Calculated properties

Crystal & Space group & Case & Method & Remark & Cleavage energy E$_{cl}$ [J/m²] \\
\hline
SnSSe & P21/m & sheet, 1 layer & PBE+D3(BJ) & - & 0.3 \\
paraguanajuatite (Bi$_2$Se$_3$) & - & sheet, 2 layers & PET-OMat-S+D3(BJ) (machine-learned potential) & - & 0.4 \\
rhombohedral BiSbTe$_3$ & #160 & sheet, 1 layer & PBE+D3 & - & 0.4 \\
trigonal PtS$_2$ & #164 & sheet, 3 layers & SevenNet-0+D3(BJ) (machine-learned potential) & - & 0.6 \\
rhombohedral SbI$_3$ & #148 & sheet, 1 layer & PBE+D3(BJ) & - & 0.2 \\
Ga2TeSe & P63mc & sheet, 1 layer & PET-OMat-S+D3(BJ) (machine-learned potential) & - & 0.3 \\
rhombohedral graphite (C) & R-3m & sheet, 1 layer & DFT (LDA) & - & 0.1 \\
monoclinic TaWMoS$_6$ & #8 & sheet, 2 layers & rVV10 & - & 0.5 \\
In2SeS & P63mc & sheet, 3 layers & rVV10 & - & 0.3 \\
monoclinic ordered W$_{0.5}$Mo$_{0.5}$Se$_2$ & #6 & sheet, 2 layers & SevenNet-0+D3(BJ) (machine-learned potential) & - & 0.6 \\
α-GeSe & #62 & sheet, 1 layer & rev-vdW-DF2 & - & 0.5 \\
monoclinic TaSnSe$_4$ & #12 & sheet, 1 layer & PBE+D3(BJ) & - & 0.5 \\
orthorhombic SnO & #31 & sheet, 2 layers & PBE+D3 & - & 0.4 \\
hexagonal InS & #194 & sheet, 2 layers & vdW-DF-C09 & - & 0.4 \\
monoclinic InSe & #12 & sheet, 1 layer & MACE-MPA-0+D3(BJ) (machine-learned potential) & - & 0.5 \\
2H-WS2 & P63/mmc & sheet, 3 layers & optB88-vdW & - & 0.5 \\
monoclinic Bi$_2$InSbTe$_6$ & #6 & sheet, 1 layer & PBE+D3(BJ) & - & 0.5 \\
monoclinic VSn$_2$SSe$_5$ & #8 & sheet, 1 layer & PBE+D3(BJ) & - & 0.4 \\
trigonal TiSTe & #156 & sheet, 2 layers & rVV10 & - & 0.4 \\
monoclinic ZnGeCl$_6$ & #5 & sheet, 1 layer & rev-vdW-DF2 & - & 0.2 \\
rhombohedral HfZr$_2$Se$_6$ & #148 & sheet, 3 layers & r2SCAN+D3(BJ) & - & 0.4 \\
monoclinic BiSb$_3$Se$_2$Te$_4$ & #8 & sheet, 1 layer & PBE+D3(BJ) & - & 0.4 \\
rhombohedral Sb$_2$Se$_2$Te & #166 & sheet, 1 layer & SevenNet-0+D3(BJ) (machine-learned potential) & - & 0.5 \\
γ-GaSe & - & sheet, 2 layers & PET-OMAD-S+D3(BJ) (machine-learned potential) & - & 0.5 \\
monoclinic Sb$_4$AsTe$_4$Br & #8 & sheet, 1 layer & MACE-MPA-0+D3(BJ) (machine-learned potential) & - & 0.4 \\
monoclinic VHfS$_4$ & #10 & sheet, 1 layer & DFT (LDA) & doubtful & 0.3 \\
trigonal SiSSe & #156 & sheet, 1 layer & PBE+D3(BJ) & - & 0.4 \\
orthorhombic NaSbSeTe & #31 & sheet, 2 layers & DFT (LDA) & doubtful & 0.5 \\
tetragonal SnCuO$_2$ & #99 & sheet, 2 layers & DFT (LDA) & doubtful & 0.5 \\
CdI2-type HfSe$_2$ & - & sheet, 2 layers & SevenNet-l3i5+D3(BJ) (machine-learned potential) & - & 0.4 \\
monoclinic ordered In$_{0.75}$Ga$_{0.25}$Se & #8 & sheet, 1 layer & PBE+D3(BJ) & - & 0.3 \\
2H-LaBr$_2$ & - & sheet, 4 layers & PBE+D3(BJ) & - & 0.3 \\